Calculated properties

HSE06 on r2SCAN+rVV10 geometries predicts that zb-Al$_{0.75}$Sc$_{0.25}$N with 12.5% of the cations replaced by Mg and 4.17% of the N sites left vacant for charge compensation (stress-free, one quasi-random Al30Sc12Mg6N46 cell) (remark: not checked against measurements) has a ΔE$_{VBM}$ with respect to the wurtzite phase (aligned at anion sites) of -0.05 eV and a shift of the conduction band minimum from its wurtzite-phase value, referenced to the anions of -0.37 eV.

r2SCAN+rVV10 on rescaled rev-vdW-DF2 geometries predicts that F in place of one Mo atom 4.1 Å below the Si-terminated Mo3Si(110) surface (remark: the same calculation in rev-vdW-DF2 missed its lab check on pure metals) has an E$_{f}$(F_Mo) vs. HF(g) − 0.5 H$_{2}$(g) and solid Mo of 3.49 eV.

HISS gives O interstitial in amorphous In-Ga-Zn-O (In:Ga:Zn = 3:2:1) (at a site where it rests at charge 0 as a peroxide ion, with O bonded to In at 2.10 Å, In at 2.12 Å, and O bonded to Zn at 2.18 Å, In at 2.21 Å) (remark: a learned potential made the glass; not checked against measurements, and a related check on crystals missed; a single hole may be bound too weakly; one site in one model; a lower form of another sort isn't counted) a (-/0) level's depth below the conduction band minimum of 0.64 eV, a (2-/-) level's depth below the conduction band minimum of 1.62 eV, an acceptor ionization energy (-/0) of 2.42 eV and a (2-/-) level relative to the valence band maximum of 1.45 eV.

HISS + one-dimensional multiphonon theory with HSE06 coupling gives Pb on Ga's site in wurtzite GaN [P63mc] (net spin 1 μB at charge 0 and 0 μB at charge -1) (remark: such values missed their lab check badly, and real capture can be far faster) an electron trapping cross-section at 300 K, direct multiphonon mechanism, trap charge 0 before capture of 1.1e-13 cm².

DFT-r2SCAN predicts that a Zn atom (bonded to 4 O; to 5 O without the defect; 3.92 Å from the defect) at an O vacancy holding one H (charge -1; as H on metal; the missing O was bonded to 1 In, 1 Ga and 2 Zn; nearest metals Ga at 1.9 Å, In at 2.2 Å, Zn at 2.2 Å, Zn at 2.7 Å and Zn at 3.6 Å) in melt-quenched amorphous InGaZnO$_{4}$ (quench rate 270 K/ps) (remark: not checked against measurements; a learned potential made the glass; it may ionize in a larger cell; metals trap two of the electrons, and in HSE06 such forms are almost never as stable as charge +1; without the cell's charged background, about 0.2 eV higher per unit of positive charge; with the core hole its sign may differ) has an initial-state chemical shift of the Zn 1s binding energy from its mean in the defect-free film of 0.31 eV and an initial-state Zn 1s core-level binding energy shift relative to the same atom in the defect-free structure of 0.04 eV.

scalar-relativistic ωB97M-V gives an isolated neutral Kr–Hf atom pair (lowest electronic state found, relative to the separate atoms) (remark: not checked against measurements; lacks spin-orbit coupling, which matters here) a pair interaction energy at an interatomic distance of 1.8 Å of 10.45 eV, a pair interaction energy at an interatomic distance of 2 Å of 5.112 eV, a pair interaction energy at an interatomic distance of 2.2 Å of 2.558 eV, a pair interaction energy at an interatomic distance of 2.4 Å of 1.281 eV, a pair interaction energy at an interatomic distance of 2.6 Å of 0.675 eV and a pair interaction energy at an interatomic distance of 2.8 Å of 0.380 eV.

ωB97M(2)//PBE0-D3(BJ) predicts that the gas-phase reaction Rh(thd)(CO)2 + NH3 → Rh(NH2)(CO)2 + Hthd (thd: 2,2,6,6-tetramethyl-3,5-heptanedionato) (remark: not checked against measurements) has an enthalpy of reaction at 298 K of 164.8 kJ mol⁻¹.

ωB97M-V without VV10//ωB97X-D3(BJ) predicts that gaseous SbCl2(SMe) (name: dichloro(methanethiolato)antimony) has a μ$_{tot}$ of 1.29 D.

RPBE ΔSCF on r2SCAN+rVV10 geometries gives a surface Ru atom (bonded to 9 Ru, and to C and Co of the adsorbate; level with the adsorbate-free surface's top heavy atom; one of 2 alike) beside reacted CoCp(CO)2 (split into C6H5CoO (on Ru) and CO (on Ru)) on clean Ru(0001) surface (coverage 0.99 per nm²) (remark: its lab check passed, but had no case like this; other products may be lower) a Ru 3d5/2 core-level binding energy relative to E$_{F}$ (calibrated against one experimental peak) of 279.71 eV and a Ru 3d5/2 core-level shift with respect to the substrate line of -0.28 eV.

DD-PBE0 gives O_i defect in amorphous In-Ga oxide, cation ratio In:Ga = 1:5 (at a site where it rests at charge 0 as a peroxide ion, with O bonded to Ga at 1.88 Å, In at 2.13 Å, and O bonded to Ga at 1.86 Å) (remark: a learned potential made the glass; not checked against measurements, and a related check on crystals missed; one site in one model; includes a lasting rearrangement of the glass) a (2-/0) level's depth below the conduction band minimum of 1.80 eV and a (2-/0) level relative to the valence band maximum of 2.52 eV.

ωB97M-V//ωB97X-D3(BJ) predicts that the gas-phase DEA reaction SiF$_{2}$ClI + e⁻ → SiFClI⁻ + F (remark: not checked against measurements) has a thermodynamic threshold energy at 0 K of 3.52 eV.

r2SCAN+rVV10 predicts that zinc blende Al0.75Sc0.25N with Si on 18.8% of the cation sites and compensating vacancies on 6.25% of the cation sites (stress-free, one quasi-random Al24Sc12Si9N48 cell) has a cell volume divided by the number of cation sites of 21.76 Å3.